CaBi2Se4 (R-3m) by HSE06 with spin-orbit coupling -> excess of the least direct gap over the band gap by HSE06 with spin-orbit coupling 0.00 eV, narrowing of HSE06's band gap by spin-orbit coupling 0.78 eV
PdCl2 (C2/m) by HSE06 with spin-orbit coupling -> excess of the least direct gap over the band gap by HSE06 with spin-orbit coupling 0.54 eV, narrowing of HSE06's band gap by spin-orbit coupling 0.01 eV
chalcopyrite copper aluminum disulfide by HSE06 with spin-orbit coupling -> excess of the least direct gap over the band gap by HSE06 with spin-orbit coupling 0.00 eV, narrowing of HSE06's band gap by spin-orbit coupling 0.01 eV
CsK2Sb (Fm-3m) by HSE06 with spin-orbit coupling -> excess of the least direct gap over the band gap by HSE06 with spin-orbit coupling 0.00 eV, narrowing of HSE06's band gap by spin-orbit coupling 0.18 eV
LuAgS2 (I41md) by HSE06 with spin-orbit coupling -> excess of the least direct gap over the band gap by HSE06 with spin-orbit coupling 1.30 eV, narrowing of HSE06's band gap by spin-orbit coupling 0.01 eV
CuKSe (P6$_3$/mmc, hexagonal) by HSE06 with spin-orbit coupling -> excess of the least direct gap over the band gap by HSE06 with spin-orbit coupling 0.00 eV, narrowing of HSE06's band gap by spin-orbit coupling 0.04 eV
SnPbSeS (Pmn2$_1$, orthorhombic) by HSE06 with spin-orbit coupling -> excess of the least direct gap over the band gap by HSE06 with spin-orbit coupling 0.23 eV, narrowing of HSE06's band gap by spin-orbit coupling 0.15 eV
Bi$_2$PbTe$_2$S$_2$ (R$\bar{3}$m, rhombohedral) by HSE06 with spin-orbit coupling -> excess of the least direct gap over the band gap by HSE06 with spin-orbit coupling 0.00 eV, narrowing of HSE06's band gap by spin-orbit coupling 0.56 eV
SnHgCs$_2$ (Cmcm, orthorhombic) by HSE06 with spin-orbit coupling -> excess of the least direct gap over the band gap by HSE06 with spin-orbit coupling 0.00 eV, narrowing of HSE06's band gap by spin-orbit coupling 0.02 eV
Ba3SiTeS4 (Pnma) by HSE06 with spin-orbit coupling -> excess of the least direct gap over the band gap by HSE06 with spin-orbit coupling 0.00 eV, narrowing of HSE06's band gap by spin-orbit coupling 0.15 eV
Cs2NaLaAs2 (Ibam) by HSE06 with spin-orbit coupling -> excess of the least direct gap over the band gap by HSE06 with spin-orbit coupling 0.06 eV, narrowing of HSE06's band gap by spin-orbit coupling 0.01 eV
Cs2AgCl4 (Cmmm) by HSE06 with spin-orbit coupling -> excess of the least direct gap over the band gap by HSE06 with spin-orbit coupling 0.10 eV, narrowing of HSE06's band gap by spin-orbit coupling 0.00 eV
Na2ZnSiTe4 (I-42m) by HSE06 with spin-orbit coupling -> excess of the least direct gap over the band gap by HSE06 with spin-orbit coupling 0.13 eV, narrowing of HSE06's band gap by spin-orbit coupling 0.10 eV
LaThTe2Cl3 (Cmcm) by HSE06 with spin-orbit coupling -> excess of the least direct gap over the band gap by HSE06 with spin-orbit coupling 0.00 eV, narrowing of HSE06's band gap by spin-orbit coupling 0.33 eV
InMgPTe (Pmn2$_1$, orthorhombic) by HSE06 with spin-orbit coupling -> excess of the least direct gap over the band gap by HSE06 with spin-orbit coupling 0.00 eV, narrowing of HSE06's band gap by spin-orbit coupling 0.14 eV
alpha-ZrNI (Pmmn) by HSE06 with spin-orbit coupling -> excess of the least direct gap over the band gap by HSE06 with spin-orbit coupling 0.00 eV, narrowing of HSE06's band gap by spin-orbit coupling 0.17 eV
BiKO$_2$ (C2/c, monoclinic) by HSE06 with spin-orbit coupling -> excess of the least direct gap over the band gap by HSE06 with spin-orbit coupling 0.00 eV, narrowing of HSE06's band gap by spin-orbit coupling 0.04 eV
demicheleite-(Cl) (bismuth sulfochloride) (Pnma, orthorhombic) by HSE06 with spin-orbit coupling -> excess of the least direct gap over the band gap by HSE06 with spin-orbit coupling 0.09 eV, narrowing of HSE06's band gap by spin-orbit coupling 0.67 eV
KAgBi2O4 (C2/m) by HSE06 with spin-orbit coupling -> excess of the least direct gap over the band gap by HSE06 with spin-orbit coupling 0.08 eV, narrowing of HSE06's band gap by spin-orbit coupling 0.10 eV
WSb$_2$O$_6$ (Fmm2, orthorhombic) by HSE06 with spin-orbit coupling -> excess of the least direct gap over the band gap by HSE06 with spin-orbit coupling 0.16 eV, narrowing of HSE06's band gap by spin-orbit coupling 0.17 eV
monoclinic nickel diphosphide by HSE06 with spin-orbit coupling -> excess of the least direct gap over the band gap by HSE06 with spin-orbit coupling 0.28 eV, narrowing of HSE06's band gap by spin-orbit coupling 0.00 eV
Rb2TiTeS2 (Cmcm) by HSE06 with spin-orbit coupling -> excess of the least direct gap over the band gap by HSE06 with spin-orbit coupling 0.00 eV, narrowing of HSE06's band gap by spin-orbit coupling 0.04 eV
Li2CdSnS4 (Pmn21) by HSE06 with spin-orbit coupling -> excess of the least direct gap over the band gap by HSE06 with spin-orbit coupling 0.00 eV, narrowing of HSE06's band gap by spin-orbit coupling 0.02 eV
TlSe-type TlInS2 (I4/mcm) by HSE06 with spin-orbit coupling -> excess of the least direct gap over the band gap by HSE06 with spin-orbit coupling 0.00 eV, narrowing of HSE06's band gap by spin-orbit coupling 0.21 eV
TlZnBr3 (Pm-3m) by HSE06 with spin-orbit coupling -> excess of the least direct gap over the band gap by HSE06 with spin-orbit coupling 0.67 eV, narrowing of HSE06's band gap by spin-orbit coupling 0.15 eV
defect chalcopyrite zinc indium telluride by HSE06 with spin-orbit coupling -> excess of the least direct gap over the band gap by HSE06 with spin-orbit coupling 0.00 eV, narrowing of HSE06's band gap by spin-orbit coupling 0.31 eV
Au$_2$KRbTe$_2$ (Amm2, orthorhombic) by HSE06 with spin-orbit coupling -> excess of the least direct gap over the band gap by HSE06 with spin-orbit coupling 0.35 eV, narrowing of HSE06's band gap by spin-orbit coupling 0.13 eV
thallium(III) oxide (C2/m, monoclinic) by HSE06 with spin-orbit coupling -> excess of the least direct gap over the band gap by HSE06 with spin-orbit coupling 0.42 eV, narrowing of HSE06's band gap by spin-orbit coupling 0.00 eV
Zn$_4$RbAs$_3$ (P$\bar{6}$m2, hexagonal) by HSE06 with spin-orbit coupling -> excess of the least direct gap over the band gap by HSE06 with spin-orbit coupling 0.04 eV, narrowing of HSE06's band gap by spin-orbit coupling 0.11 eV
Pb$_2$Rb$_2$O$_3$ (R32, rhombohedral) by HSE06 with spin-orbit coupling -> excess of the least direct gap over the band gap by HSE06 with spin-orbit coupling 0.02 eV, narrowing of HSE06's band gap by spin-orbit coupling 0.48 eV
AgSrNaC$_4$ (R3m, rhombohedral) by HSE06 with spin-orbit coupling -> excess of the least direct gap over the band gap by HSE06 with spin-orbit coupling 0.15 eV, narrowing of HSE06's band gap by spin-orbit coupling 0.02 eV
LaNaCs$_2$P$_2$ (P$\bar{4}$m2, tetragonal) by HSE06 with spin-orbit coupling -> excess of the least direct gap over the band gap by HSE06 with spin-orbit coupling 0.00 eV, narrowing of HSE06's band gap by spin-orbit coupling 0.01 eV